Simulation summary

(301̄)-oriented monoclinic ordered Hg₀.₅Cd₀.₅Se surface (space group Cm, No. 8), HgCdSe₂ termination above HgCdSe₂, from the bulk band edges by HSE06 -> conduction band minimum below the vacuum level 5.35 eV
(010)-oriented orthorhombic Sr₂Si₅N₈ surface (space group Pmn2₁, No. 31), Si termination above 2 N, from the bulk band edges by r2SCAN -> conduction band minimum below the vacuum level 0.63 eV
(001)-oriented tetragonal ordered Mg₀.₅Cd₀.₅SiP₂ surface (space group I4̄, No. 82), half a plane of P termination above MgSi, from the bulk band edges by HSE06 -> conduction band minimum below the vacuum level 4.12 eV
(101̄)-oriented triclinic Na₄CoO₄ surface (space group P1̄, No. 2), Na termination above NaO, from the bulk band edges by r2SCAN+U -> conduction band minimum below the vacuum level 1.82 eV
(331)-oriented cubic FeN surface (space group F4̄3m, No. 216), half a plane of N termination above half a plane of Fe and N, from the bulk band edges by r2SCAN -> conduction band minimum below the vacuum level 4.93 eV
BaSrMnWO6 (space group F-43m), (110) surface, ending in 2 O over BaSrMnWO2, from the bulk band edges by r2SCAN+U -> conduction band minimum below the vacuum level 2.82 eV
(100)-oriented monoclinic C₈H₁₆FeN₄Na₂O₄S₂ surface (space group P2₁/c, No. 14), H₀.₅O₀.₅ (out of HON) termination above 0.5 H (out of 2 H), half a plane of Na, 1.5 H (out of 2 H), H₀.₅O₀.₅N (out of HON) and H, from the bulk band edges by HSE06 -> conduction band minimum below the vacuum level 0.90 eV
(010)-oriented johachidolite CaAlB₃O₇ surface, CaO termination above BO, from the bulk band edges by r2SCAN -> conduction band minimum below the vacuum level -0.14 eV
ZrTiO4 (space group P2/c), (11-1) surface, ending in 2 O over O, from the bulk band edges by HSE06 -> conduction band minimum below the vacuum level 3.70 eV
(112̄0)-oriented rhombohedral RhTe₆Br₃ surface (space group R3̄c, No. 167), Br termination above Te₂Br₂, from the bulk band edges by r2SCAN+rVV10 -> conduction band minimum below the vacuum level 4.79 eV
(010)-oriented monoclinic C₁₀H₁₂MnN₂O₆ surface (space group C2/c, No. 15), 2 H (out of O₂H₂) termination above 2 O (out of O₂H₂) and 2 H, from the bulk band edges by r2SCAN+rVV10 -> conduction band minimum below the vacuum level 2.11 eV
SrTi(PO4)2 (space group C2/c), (20-1) surface, ending in half a plane of SrO2 over 2 O, from the bulk band edges by r2SCAN -> conduction band minimum below the vacuum level 4.77 eV